{"formula": "α-cristobalite SiO2(101) with 4.9 single silanols per nm²", "case": "reaction Zn-O-H* + Zr(NMe2)4 → Zn-O-Zr(NMe2)3* + HNMe2 (next cycle's ligand exchange; following O-H* + ZnMe2 → O-ZnMe* + CH4 and then O-ZnMe* + H2O → O-Zn(OH)* + CH4; the grafted Zn is bonded to one O and one OH of the surface), 1.63 nm² cell", "xc": "r2SCAN+rVV10", "change in zero-point energy from the adsorbed initial state to the transition state [eV]": -0.10, "ZPE contribution to the barrier height measured from the separated reactants [eV]": -0.07, "ΔZPE of adsorption prior to reaction [eV]": 0.02, "change in zero-point energy from isolated reactants to isolated products [eV]": 0.03}
{"formula": "Ga₃AlP₄", "sg": "P4̄3m", "case": "Y substitutional on Ga, an ordered alloy", "xc": "DD-RSH-CAM", "sole stable charge state [e]": 0.00}
{"formula": "gas-phase ligand exchange Ru(acac)2(CO)2 + AlCl3 → Ru(acac)Cl(CO)2 + Al(acac)Cl2", "case": "acac: acetylacetonate", "xc": "r2SCAN-D4//ωB97X-D3(BJ)", "remark": "not checked against measurements", "molar reaction enthalpy Δ_rH at T = 298 K [kJ/mol]": -67.8}
{"formula": "bare Si(111), with adatoms and rest atoms (2×2)", "case": "one impact of a neutral 25 eV Ar atom, incident along the normal, on a line that passes 1.28 Å from Si 1.3 Å below the top and 1.35 Å from Si 1.8 Å below the top, slab at 0 K, depths below the host's highest atom, negative above it", "xc": "r2SCAN molecular dynamics", "remark": "one trajectory, not a mean", "slab KE at t = 34.5 fs [eV]": 6.04, "slab KE at t = 45 fs [eV]": 8.84, "slab KE at t = 87.2 fs [eV]": 6.29, "slab KE at t = 165.2 fs [eV]": 5.30, "slab KE at t = 237.2 fs [eV]": 5.02, "slab KE at t = 288.2 fs [eV]": 4.87}
{"formula": "3C-GaP", "case": "interstitial Pd", "xc": "r2SCAN", "Bader charge of the Pd atom in charge state 0 [e]": -0.23}
{"formula": "reactant complex of the gas-phase reaction Ru(cyclo[CHCHCHCHN])(EtCp) + SiF(OSiH3)3 → Ru(cyclo[CHCHCHCHN])F + Si(OSiH3)3(cyclo[C(CH2CH3)CHCHCHCH])", "case": "singlet; second reactant: a molecular model of a fluoride; surface modeled: silica", "xc": "r2SCAN-D4//ωB97X-D3(BJ)", "remark": "not checked against measurements", "H_rel (298 K, separated reactants as zero) [kJ/mol]": -36.0}
{"formula": "amorphous InGaZnO₄ surface model (OH coverage = 6.9 nm⁻²)", "case": "band of the antisymmetric Si-C stretch of CH3 bonded to Si (mixed with the rock of CH3 bonded to Si; skeletal bend at Si bonded to two C and two O; one mode per cell) at the reacting site after the step O-H* + O-SiMe2(NMe2)* → (O)2SiMe2* + HNMe2 (earlier: SiMe2(NMe2)2 binds at O-H and loses NMe2 as HNMe2), 1.2 nm² cell", "xc": "rev-vdW-DF2", "remark": "such values missed their lab check in r2SCAN+rVV10; one small patch, and a learned potential made the glass; the product may have lower forms", "harmonic wavenumber [cm-1]": 767}
{"formula": "an O vacancy with added H near the interface of amorphous ZrO2 on amorphous Al2O3", "case": "5.2 Å into the amorphous Al2O3 from interface 1", "xc": "r2SCAN", "remark": "one site in one model; the glass itself may hold the carrier; includes a wider rearrangement of the stack; its depth differs with its charge; the same calculation in HSE06 missed its lab check", "thermodynamic transition level ε(+1/-1) relative to the valence band maximum of amorphous ZrO₂ [eV]": 3.63}